Simulation summary

alpha-cristobalite SiO₂ (101) surface carrying 4.9 × 10¹⁴ single silanols/cm², band of the bend of OH bonded to Si and Zn (one mode per cell) at the reacting site before the step Zn-O-H* + HfCl4 → Zn-O-HfCl3* + HCl (earlier: ZnMe2 binds at O-H and loses Me as CH4, then H2O replaces the grafted group's Me with OH, releasing CH4), A_cell = 1.6 nm²
functional: PBEsol
remark: not checked against measurements; rough, from few k-points
infrared band strength per cell, summed over the two in-plane axes: 87 km/mol